Calculated properties

1. rock-salt LaN in Fm-3m, holes: HSE06 + SOC thermopower at 900 K for a doping level of 1e+18 cm⁻³ -82 uV/K, thermopower at 900 K for a doping level of 1e+19 cm⁻³ 402 uV/K, thermopower at 900 K for a doping level of 1e+20 cm⁻³ 362 uV/K, thermopower at 900 K for a doping level of 1e+21 cm⁻³ 190 uV/K
2. amorphous Sb14Se64Te13S9: r2SCAN with HSE06's shift calculated Tauc band gap 1.247 eV, refractive index (1550 nm) 2.992
3. diplatinum silicide (101)/germanium (111): r2SCAN+rVV10 (remark: this method failed a lab check: work of separation) ideal work of separation 2.67 J m-2
4. Ca4Al in Ibam, no. 72: DFT (r2SCAN) number of electrons outside the atoms per formula unit 0.25
5. AuSeO4 in P-1, no. 2, at 300 kelvin: r2SCAN+rVV10 four-phonon share of heat-carrying phonon scattering in per cent 13, percentage of κ_lat carried by phonon coherences 10
6. Cu2GaAlTe4 in I-4, no. 82: r2SCAN+rVV10 and r2SCAN m* (hole polaron) 0.47 m_0
7. In2S3 in Cmc21: r2SCAN + SOC intrinsic σ/τ along the a axis at 900 K 0.00024 ×10¹⁸ per Ω m s, undoped electrical conductivity over relaxation time along the b axis at 900 K 0.00025 ×10¹⁸ per Ω m s, intrinsic electrical conductivity in the c direction divided by the relaxation time at 900 K 0.00021 ×10¹⁸ per Ω m s
8. MnCuAu2 in Pmmn, no. 59: DFT (r2SCAN) electric field gradient V_zz at Au -4.75 ×10²¹ V/m², η of the EFG at Au 0.08, magnitude of the Au quadrupole coupling constant 62.8 MHz, highest Au NQR frequency 31.4 MHz
9. Ba2SnSe2S2 in P21/m: r2SCAN + SOC Seebeck coefficient at zero doping and T = 900 K -143 uV/K
10. FeV3O8 in Cm, no. 8: r2SCAN+U u_rms(O) along a at 298 K 0.081 Å, rms displacement u_rms of O along [010] at T = 298 K 0.084 Å, √⟨u_c²⟩ of O at 298 K 0.084 Å
11. pilsenite (Bi4Te3) in R-3m, no. 166, at 300 kelvin: r2SCAN+rVV10 (remark: metallic, and in good metals electrons carry most of the heat; the lattice part leaves out scattering by electrons, so may be too high) c-axis phonon thermal conductivity k_ph 0.83 W/(m·K)
12. CdZnO2 in Pna21, no. 33, iron incorporated on the zinc sublattice (Fe(Zn)), in the growth environment that most promotes this defect: r2SCAN with HSE06 band edges (remark: further charges may be stable; Its formation energy is below zero at every Fermi level, so either the crystal takes up this defect in bulk, or a competing phase that would limit it isn't listed) defect formation energy with E_F halfway between the VBM and CBM -1.42 eV
13. CaMnO2Cl in C2/m, no. 12: r2SCAN + SOC Mn orbital moment for magnetization along [304] -0.019 Bohr magnetons, m_orb(Mn) for M ∥ b -0.006 Bohr magnetons
14. NiPd5 in Cmmm, no. 65: DFT (r2SCAN) spin polarization at E_F -45 %
15. Mn2AlO6 in P-31m, no. 162: hybrid DFT (HSE06) largest magnitude of the magnetisation integrated over one Mn-centred atomic sphere 2.69 Bohr magnetons, largest magnitude of the magnetisation integrated over one O-centred atomic sphere 0.38 Bohr magnetons
16. Zn4TeSe2S in I-42m, no. 121: DFT (r2SCAN) m* (hole polaron) 0.65 m_0
17. copper aluminum ditelluride (001)/indium arsenide (100) interface, lattice match 2: r2SCAN+rVV10 with HSE06 band edges (remark: not checked against measurements) valence band offset E_v(CuAlTe2) − E_v(InAs) 0.23 eV
18. SnO(SO4) in C2/c, no. 15: DFT (r2SCAN) u_rms(Sn) along a at 298 K 0.078 Å, rms displacement u_rms of Sn along [010] at T = 298 K 0.084 Å, √⟨u_c²⟩ of Sn at 298 K 0.062 Å, u_rms(S) along a at 298 K 0.076 Å, rms displacement u_rms of S along [010] at T = 298 K 0.080 Å, √⟨u_c²⟩ of S at 298 K 0.084 Å
19. Si2(CN2)N2 in Aea2, no. 41, tantalum interstitial (Ta(i)): r2SCAN with HSE06 band edges (remark: further charges may be stable) (4+/3+) transition level above the valence band 0.05 eV
20. InAlN2 in I-42d, no. 122, antisite indium on the aluminum sublattice (In(Al)), atomic chemical potentials pinned by the products of host decomposition: r2SCAN with HSE06 band edges defect formation energy with E_F halfway between the VBM and CBM 0.35 eV
21. BiAlO3 (11-20)/aluminum antimonide (110) interface: r2SCAN+rVV10 with HSE06 band edges conduction band offset E_c(BiAlO3) − E_c(AlSb) -0.94 eV
22. GaSb0.6875P0.3125/AlSb0.625P0.375 heterostructure, coherently strained to (001)-oriented InP: HSE06 + SOC conduction band offset E_c(AlSb0.625P0.375) − E_c(GaSb0.6875P0.3125) 0.024 eV, calculated E_g(GaSb0.6875P0.3125) 0.926 eV
23. TiRuRhIr in Pmmm: DFT (r2SCAN) magnitude of the Ir quadrupole coupling constant 127 MHz, highest Ir NQR frequency 70.7 MHz
24. zinc-blende cuprous bromide, r2SCAN-optimized structure: G0W0 from HSE06 calculated bandgap energy 3.1 eV; vs observed: band gap = 3.05 eV (zinc blende, 298 K)